Crystal & Symmetry & Case & Theory & Remark & Result \\
\hline
β-Ga$_{2}$O$_{3}$ & - & H-C pair (H$_{\mathrm{i}}$–C$_{\mathrm{O}}$), charge +3, on the O site with 3 Ga at 1.84 to 1.94 Å, atom: O with 1 C at 1.46 Å and 2 Ga at 1.93 to 2.14 Å, 1.5 Å from the defect & PBEsol ΔSCF on r2SCAN geometries & such values missed their lab check & O 1s core-level shift relative to the same site in the perfect crystal 2.37 eV; ΔE$_{B}$(O 1s) relative to the perfect-crystal O site average 2.15 eV \\
amorphous Al$_{2}$O$_{3}$ on cubic bixbyite In$_{2}$O$_{3}$(001) & - & O atom (bonded to 3 Al at 1.78 to 2.06 Å; 2.2 Å from the defect's centre; 5.4 Å into the amorphous Al2O3 from the interface) at interstitial H (charge +1; 4.2 Å into the amorphous Al2O3 from the interface) in a stack & HSE06 ΔSCF & atoms' shifts narrowly missed their lab check; one small model of the interface; includes a wider rearrangement of the stack; includes this model's interface dipole & core-level O 1s binding-energy shift (relative to the mean line inside the bixbyite In2O3 without the defect) 1.44 eV \\
SiO2 on Si(001) (model 4) & - & O atom (bonded to 2 Si at 1.60 Å with an angle of 148°; 3.4 Å from the defect's centre; 6.6 Å into the amorphous SiO2 from the interface) at a Si dangling bond (backed by three O) (charge 0; spin moment 1 μB; 3.3 Å into the amorphous SiO2 from the interface) in a stack & HSE06 ΔSCF & atoms' shifts narrowly missed their lab check; one small model of the interface; the mean of any spin-split line & E$_{B}$(O 1s, with defect) − E$_{B}$(O 1s, same atom without defect) 0.00 eV \\
monoclinic HfO2(001) on amorphous SiO2 & - & O atom (bonded to 1 Si at 1.64 Å and 2 Hf at 2.00 to 2.35 Å; 3.4 Å from the defect's centre; at the interface) at an O vacancy (charge 0; 0.2 Å into the monoclinic HfO2 from the interface) in a stack & HSE06 ΔSCF & atoms' shifts narrowly missed their lab check; one small model of the interface & E$_{B}$(O 1s, with defect) − E$_{B}$(O 1s, same atom without defect) 0.07 eV \\
Ga-Zn-O in the amorphous phase (Ga:Zn at. ratio 2:1) & - & O atom (of a hydroxyl; neighbours Ga at 1.92 Å (which has 4 O), Zn at 2.01 Å (4 O), Zn at 2.18 Å (4 O); H at 0.985 Å; 0.98 Å from the defect) at interstitial H (charge +1; as a hydroxyl; nearest metals Ga at 2.4 Å, Zn at 2.5 Å, Ga at 2.7 Å, Ga at 2.8 Å and Zn at 2.8 Å) & r2SCAN ΔSCF & a learned potential made the glass; without the cell's charged background, about 0.2 eV higher per unit of positive charge & O 1s core-level binding energy shift relative to the O average in the defect-free film 1.76 eV \\
amorphous Al$_{2}$O$_{3}$ on an amorphous InGaZn$_{4}$O$_{7}$ substrate & - & O atom (bonded to 3 Al at 1.80 to 1.90 Å; 1.9 Å from the defect's centre; 3.8 Å into the amorphous Al2O3 from the interface) at an O vacancy (charge +2; 5.1 Å into the amorphous Al2O3 from the interface) in a stack & r2SCAN ΔSCF on HSE06 geometries & atoms' shifts narrowly missed their lab check; one small model of the interface; includes a wider rearrangement of the stack; includes this model's interface dipole & oxygen 1s binding energy minus its average over the interior of the amorphous InGaZn$_{4}$O$_{7}$ lacking the defect 2.57 eV \\
amorphous HfO$_{2}$ on an amorphous In$_{2}$O$_{3}$ substrate & - & O atom (bonded to 2 In at 2.09 to 2.10 Å and 1 Hf at 2.16 Å; 4.0 Å from the defect's centre; 1.4 Å into the amorphous In2O3 from the interface) at an O vacancy with added 2 F (charge 0; 0.8 Å into the amorphous In2O3 from the interface) in a stack & HSE06 ΔSCF & atoms' shifts narrowly missed their lab check; one small model of the interface & E$_{B}$(O 1s, with defect) − E$_{B}$(O 1s, same atom without defect) -0.49 eV \\
α-Al2O3 & R-3c & C on Al's site next to Cl on O's site, charge +2, atom: O with 1 C at 1.30 Å and 2 Al at 1.97 to 2.06 Å, 1.3 Å from the defect & PBEsol ΔSCF on r2SCAN geometries & such values missed their lab check & change in oxygen 1s binding energy from its perfect-crystal value 2.98 eV \\
hydroxylated m-HfO$_{2}$(-111) slab with 2.3 singly coordinated and 2.3 bridge-bonded OH groups per nm² of surface & - & O atom (bonded to C, and to Hf of the surface) of intact adsorbed butanal, adsorbed at a surface density of 0.76 × 10¹⁴ per cm² & HSE06 ΔSCF on r2SCAN+rVV10 geometries & not checked against measurements; a bond of the surface opens & core-level O 1s binding-energy shift (relative to O bonded to C in gaseous butanal) -2.60 eV \\
amorphous In-Zn oxide (In:Zn = 5:1) & - & O atom (neighbours In at 2.01 Å (which has 5 O), In at 2.08 Å (5 O), In at 2.09 Å (6 O)), defect-free, quenched sample 1 & r2SCAN ΔSCF & not checked against measurements; a learned potential made the glass & O 1s core-level binding energy shift relative to the O average in the defect-free film 0.31 eV \\
amorphous InGaZnO$_{4}$ generated with a cooling rate of 270 K/ps & - & O atom (neighbours Ga at 1.86 Å (which has 5 O), Ga at 1.87 Å (3 O), Zn at 1.95 Å (5 O); 3.23 Å from the defect) at an O vacancy (charge 0; the missing O was bonded to 1 In, 2 Ga and 1 Zn; nearest metals Ga at 1.5 Å, Zn at 1.7 Å, Ga at 2.4 Å, In at 2.5 Å and In at 3.5 Å) & r2SCAN ΔSCF & not checked against measurements; a learned potential made the glass & O 1s core-level binding energy shift relative to the O average in the defect-free film 0.05 eV \\
HfO2/nitrided SiO2 on Si(001) & - & O atom (bonded to 2 Si at 1.62 to 1.71 Å with an angle of 148°; 1.7 Å from the defect's centre; at the Si/SiO2 interface at the channel's lower face) at a Si dangling bond (backed by two Si and one O) (charge -1; at the Si/SiO2 interface at the channel's lower face) in a stack & PBEsol ΔSCF on HSE06 geometries & atoms' shifts narrowly missed their lab check; one small model of the interface & E$_{B}$(O 1s, with defect) − E$_{B}$(O 1s, same atom without defect) -0.93 eV; initial-state term of ΔE$_{B}$(O 1s) relative to the same atom in the defect-free model -0.76 eV; screening part of the defect-induced O 1s core-level shift (same atom, with vs. without the defect) -0.17 eV \\